Simulation summary

MgO (Fm-3m), V on Mg's site, neutral, 3 unpaired electrons by DFT (PBEsol) → V-O bond length (6 nearest O atoms) 2.13 Å, stretching force constant between vanadium and each of its 6 nearest oxygen atoms 4.3 eV/Å²
m-HfO2, vanadium dopant on a Hf site, net charge +1 e by hybrid DFT (HSE06) → d(V–O) to the closest O atom 1.72 Å, V–O stretching force constant for the nearest O atom 19.5 eV/Å², interatomic distance r_V–O (2nd nearest O) 1.77 Å, bond-stretching force constant between vanadium and its 2nd closest oxygen atom 11.6 eV/Å², distance between V and its 3rd closest O neighbor 1.92 Å, V–O bond-stretching force constant k (3rd closest O atom) 3.1 eV/Å²
ZnInGaO4 (No. 160), vanadium dopant on an In site, ordered structure, +2 charge state by DFT (PBEsol) (remark: its small supercell probably lowers the symmetry) → d(V–O) to the closest O atom 1.79 Å, V–O stretching force constant for the nearest O atom 12.8 eV/Å², vanadium–oxygen separation for the 2nd to 3rd closest neighbouring oxygen atoms 1.80 Å, bond-stretching force constant between vanadium and each of its 2nd to 3rd closest oxygen atoms 12.0 eV/Å², vanadium–oxygen separation for the 4th to 5th closest neighbouring oxygen atoms 2.11 Å, radial spring constant between vanadium and the 4th to 5th closest oxygen atoms -1.5 eV/Å²